According to PBEsol + dilute-defect thermodynamics with r²SCAN vibrations, a vacant Lu site (Va_Lu) in Al-Lu compound Al3Lu (Pm-3m, No. 221) (remark: the same calculation in r2SCAN missed its lab check on diffusion in compounds) has a log10 of the equilibrium concentration per lattice site at 400 °C (stoichiometric crystal) of -10.6, a log10 of the equilibrium concentration per lattice site at 400 °C (0.2 at.% excess Al) of -4.0 and a log10 of the equilibrium concentration per lattice site at 400 °C (0.2 at.% excess Lu) of -18.5. At the RPBE + dilute-defect thermodynamics with r²SCAN vibrations level, a Cu self-interstitial (Cu_i) in copper dialuminide (CuAl2) (I4/mcm, No. 140) (in an open site, not as a dumbbell, lowest such form found) (remark: not checked against measurements) shows a log10 of the equilibrium concentration per lattice site at 400 °C (stoichiometric crystal) of -6.4, a log10 of the equilibrium concentration per lattice site at 400 °C (0.2 at.% excess Al) of -7.2 and a log10 of the equilibrium concentration per lattice site at 400 °C (0.2 at.% excess Cu) of -5.6. According to RPBE + dilute-defect thermodynamics with r²SCAN vibrations, a Si self-interstitial (Si_i) in rhodium silicide (RhSi) (P213, No. 198) (Si-Si dumbbell on Si's site, lowest such form found) (remark: not checked against measurements) has a log10 of the equilibrium concentration per lattice site at 400 °C (stoichiometric crystal) of -34.1, a log10 of the equilibrium concentration per lattice site at 400 °C (0.2 at.% excess Rh) of -38.6 and a log10 of the equilibrium concentration per lattice site at 400 °C (0.2 at.% excess Si) of -29.5. At the PBEsol + dilute-defect thermodynamics with r²SCAN vibrations level, a vacant Mo site (Va_Mo) in Al-Mo compound Al8Mo3 (C2/m, No. 12) (site of multiplicity 4 and symmetry m, cell with β = 101°) (remark: the same calculation in r2SCAN missed its lab check on diffusion in compounds) shows a log10 of the equilibrium concentration per lattice site at 400 °C (stoichiometric crystal) of -14.4, a log10 of the equilibrium concentration per lattice site at 400 °C (0.2 at.% excess Al) of -7.3 and a log10 of the equilibrium concentration per lattice site at 400 °C (0.2 at.% excess Mo) of -21.2. At the RPBE + dilute-defect thermodynamics with r²SCAN vibrations level, Al vacancy in HfAl (Cmcm) (remark: the same calculation in r2SCAN missed its lab check on diffusion in compounds) shows a log10 of the equilibrium concentration per lattice site at 400 °C (stoichiometric crystal) of -14.1, a log10 of the equilibrium concentration per lattice site at 400 °C (0.2 at.% excess Al) of -17.0 and a log10 of the equilibrium concentration per lattice site at 400 °C (0.2 at.% excess Hf) of -11.3. At the r²SCAN + dilute-defect thermodynamics with r²SCAN vibrations level, Al on Pt's site in PtAl (P213) (remark: not checked against measurements) shows a log10 of the equilibrium concentration per lattice site at 400 °C (stoichiometric crystal) of -16.1, a log10 of the equilibrium concentration per lattice site at 400 °C (0.2 at.% excess Al) of -2.7 and a log10 of the equilibrium concentration per lattice site at 400 °C (0.2 at.% excess Pt) of -24.7. At the RPBE + dilute-defect thermodynamics with r²SCAN vibrations level, Al on the Ru site (Al_Ru) in Ru-Al compound Ru2Al3 (I4/mmm, No. 139) (remark: not checked against measurements; uses lower magnetic states in which it wasn't relaxed) shows a log10 of the equilibrium concentration per lattice site at 400 °C (stoichiometric crystal) of -13.7, a log10 of the equilibrium concentration per lattice site at 400 °C (0.2 at.% excess Al) of -2.7 and a log10 of the equilibrium concentration per lattice site at 400 °C (0.2 at.% excess Ru) of -24.5. According to RPBE + dilute-defect thermodynamics with r²SCAN vibrations, Os on Si's site in OsSi (Pm-3m) (remark: not checked against measurements; uses lower magnetic states in which it wasn't relaxed) has a log10 of the equilibrium concentration per lattice site at 400 °C (stoichiometric crystal) of -26.5, a log10 of the equilibrium concentration per lattice site at 400 °C (0.2 at.% excess Os) of -17.1 and a log10 of the equilibrium concentration per lattice site at 400 °C (0.2 at.% excess Si) of -35.8. According to r²SCAN + dilute-defect thermodynamics with r²SCAN vibrations, Al on the Zr site (Al_Zr) in Zr-Al compound Zr3Al (Pm-3m, No. 221) (remark: not checked against measurements) has a log10 of the equilibrium concentration per lattice site at 400 °C (stoichiometric crystal) of -5.7, a log10 of the equilibrium concentration per lattice site at 400 °C (0.2 at.% excess Al) of -2.7 and a log10 of the equilibrium concentration per lattice site at 400 °C (0.2 at.% excess Zr) of -8.6. According to r²SCAN + dilute-defect thermodynamics with r²SCAN vibrations, Mo on Si's site paired with interstitial Si in trimolybdenum silicide (Mo3Si) (Pm-3n, No. 223) (lowest such form found) (remark: not checked against measurements) has a log10 of the equilibrium concentration per lattice site at 400 °C (stoichiometric crystal) of -51.1, a log10 of the equilibrium concentration per lattice site at 400 °C (0.2 at.% excess Mo) of -48.6 and a log10 of the equilibrium concentration per lattice site at 400 °C (0.2 at.% excess Si) of -53.6. At the r²SCAN + dilute-defect thermodynamics with r²SCAN vibrations level, Si on the Mo site (Si_Mo) in pentamolybdenum trisilicide (Mo5Si3) (I4/mcm, No. 140) (site of multiplicity 16 and symmetry m..) (remark: not checked against measurements) shows a log10 of the equilibrium concentration per lattice site at 400 °C (stoichiometric crystal) of -15.7, a log10 of the equilibrium concentration per lattice site at 400 °C (0.2 at.% excess Mo) of -22.0 and a log10 of the equilibrium concentration per lattice site at 400 °C (0.2 at.% excess Si) of -8.5. According to RPBE + dilute-defect thermodynamics with r²SCAN vibrations, a Co self-interstitial (Co_i) in cobalt monosilicide (CoSi) (P213, No. 198) (in an open site, not as a dumbbell, lowest such form found) (remark: not checked against measurements; the vibrations' electronic state is unsure) has a log10 of the equilibrium concentration per lattice site at 400 °C (stoichiometric crystal) of -28.0, a log10 of the equilibrium concentration per lattice site at 400 °C (0.2 at.% excess Co) of -25.2 and a log10 of the equilibrium concentration per lattice site at 400 °C (0.2 at.% excess Si) of -33.6.